We ran r²SCAN on Cd2 Mg1 Se1 Te2 [No. 44] and found that its bulk modulus is 43 GPa. When Au1 Mg5 [No. 123] is calculated with r²SCAN, the calculated band gap is 0.00 eV. We ran r²SCAN on Al1 Si2 Zr6 [No. 189] and found that its calculated band gap is 0.00 eV. We ran DD-PBE0 on spinel CdAl2O4 (shear strain of +1.5% between the [110] and [001] directions) and found that its calculated smallest direct gap is 5.566 eV.